DFT results

AsH3 adsorbed on the (0001) face of β-Si3N4 carrying 6.0 × 10¹⁴ cm⁻² OH and 6.0 × 10¹⁴ cm⁻² NH, coverage 0.67 per nm², intact by ωB97M-V//r2SCAN+rVV10 (remark: not checked against measurements; the surface is metastable, as it has a lower form) → adsorption energy, negative when adsorption is favourable -0.33 eV
TaNiP2 (space group Pnma), r2SCAN structure, axes b < a < c by DFT-PBEsol → ballistic-limit conductance per cross-sectional area, current crossing the (001) plane 0.243 ×10¹⁵ S/m², ballistic-limit conductance per cross-sectional area, current crossing the (100) plane 0.329 ×10¹⁵ S/m², ballistic-limit conductance per cross-sectional area, current crossing the (010) plane 0.309 ×10¹⁵ S/m², ballistic-limit conductance per cross-sectional area, current crossing the (110) plane 0.317 ×10¹⁵ S/m², ballistic-limit conductance per cross-sectional area, current crossing the (101) plane 0.322 ×10¹⁵ S/m², ballistic-limit conductance per cross-sectional area, current crossing the (011) plane 0.305 ×10¹⁵ S/m²
alpha-quartz silicon(IV) oxide (space group P3_221), N_{O}–N_{O} pair, charge -1, spin 1/2, about C1 symmetry, nucleus: Si with 3 O at 1.63 Å and 1 N at 1.67 Å, 1.67 Å from the atom with the most spin by PBEsol on HSE06 geometries (remark: HSE06, which gave the structure, may spread the hole too far; the isotropic part lacks core polarization) → ²⁹Si Fermi contact term 21.5 MHz, A_dip(²⁹Si) (A∥ = A_iso + 2A_dip) -1.70 MHz
amorphous In-Zn oxide (In:Zn = 2:1), O atom (bonded to 3 In and 1 Zn; 3.74 Å from the defect) at an O vacancy holding two H (charge +2; as one H on metal and a hydroxyl; the missing O was bonded to 2 In and 2 Zn; nearest metals In at 2.0 Å, Zn at 2.1 Å, In at 2.7 Å, Zn at 3.3 Å and Zn at 3.4 Å) by DFT (r2SCAN) (remark: not checked against measurements; a learned potential made the glass; without the cell's charged background, about 0.2 eV higher per unit of positive charge; with the core hole its sign may differ) → O 1s binding energy shift without final-state effects, relative to the O average in the defect-free film 0.18 eV, initial-state oxygen 1s core-electron binding energy minus that of the same atom without the defect 0.08 eV
bare C54-TiSi2(001), C atom (bonded to 3 H and C) of intact adsorbed GaEt3, coverage 0.64 per nm² by RPBE ΔSCF on r2SCAN+rVV10 geometries (remark: its lab check passed, but had no case like this; the thin slab distorts; the surface is metastable, as it has a lower form; at best metastable, as a reacted form is lower) → C 1s binding energy (referenced to the Fermi level, calibrated to one measured line) 285.04 eV
monoclinic zirconium(IV) oxide, O_{i}–Cl_{O} pair, in its lowest form at each charge by DD-r2SCAN (remark: not checked against measurements) → lowest principal value of the elastic dipole tensor for q = +1, EF = E_VBM (positive = expansive) 1.3 eV, intermediate principal value of the elastic dipole tensor (positive = expansive) for charge state +1, Fermi level at the VBM 7.8 eV, largest principal value of the elastic dipole tensor in charge state +1 with the Fermi level at the VBM (positive for lattice expansion) 22.5 eV
OH on free-standing single-layer h-BN, coverage 0.74 per nm², intact by r2SCAN+rVV10 → Bader charge on the adsorbate (net, positive for electron loss) -0.55 e, vacuum energy level shift on adsorption 0.02 eV, adsorbate spin magnetic moment from Hirshfeld partitioning (absolute value) 0.33 Bohr magnetons
Ge (Fd-3m) with Al on 3.12% of the Ge sites (1.4×10²¹ cm⁻³), periodic array of neutral dopants, at the undoped r2SCAN lattice, no spin-orbit coupling, conduction band edge taken at L by DFT (r2SCAN) (remark: not checked against measurements) → valence band maximum relative to the Fermi level in the undoped crystal with the same hole density and a uniform neutralising background 0.492 eV
gaseous SbCl3(PH3), name: trichloro(phosphine)antimony by ωB97M-V//ωB97X-D3(BJ) → chlorine 3p content of the orbital vacated by vertical electron removal 33 %, phosphorus 3p content of the orbital vacated by vertical electron removal 25 %, antimony 5s content of the orbital vacated by vertical electron removal 17 %, antimony 5p content of the orbital vacated by vertical electron removal 14 %, phosphorus 3s content of the orbital vacated by vertical electron removal 7 %, root-mean-square (RMS) radius of the orbital from which the electron is removed in vertical ionization 2.5 Å
bare (110) face of tungsten, reaction HfCl4 → HfCl3* + Cl* at a full inhibitor layer of 1,2-ethanedithiol (bound by ethanedithiol → C2H4* + 2 S* + H2; 2.0 per nm²), 1.48 nm² cell, gas at 10 Pa by transition-state theory on r2SCAN+rVV10 (remark: not checked against measurements; an unconfirmed saddle; the inhibitors move aside, over an unknown barrier; the product can fall back, so it assumes a further step that takes 1 s; with estimated vibrations) → log10 of the net turnover frequency in s⁻¹ at 150 °C, neglecting competing reactions -1.1, log10 of the net turnover frequency in s⁻¹ at 250 °C, neglecting competing reactions -3.6, log10 of the net turnover frequency in s⁻¹ at 350 °C, neglecting competing reactions -5.2
In_Al defect near the interface between amorphous Al2O3 and the amorphous InGaZnO4 beneath it, 0.2 Å into the amorphous InGaZnO4 from interface 1, at a site bonded to 5 O by TASK (remark: one site in one model; shallow levels aren't counted) → lowest-formation-energy charge state with the Fermi level at the valence band edge of amorphous InGaZnO4 2 e, most stable charge state when EF lies at the CBM of a-InGaZnO4 0.00 e
low-density a-InGaZnO4 (ρ = 4.75 g/cm³), H atom (of a hydroxyl; nearest O at 0.969 and 2.69 Å; its O has Ga at 1.96 Å (which has 4 O), In at 2.23 Å (5 O), Zn at 2.25 Å (4 O)) at interstitial H (charge -1; as a hydroxyl; nearest metals Ga at 2.4 Å, Zn at 2.6 Å, In at 2.6 Å, Ga at 3.0 Å and Ga at 3.1 Å) by LAK on r2SCAN geometries (remark: such values missed their lab check, which had only other elements; a learned potential made the glass; metals trap two of the electrons, and in HSE06 such forms are almost never as stable as charge +1; includes a lasting rearrangement of the glass) → ²H quadrupole coupling constant C_Q 0.293 MHz, electric field gradient asymmetry parameter 0.07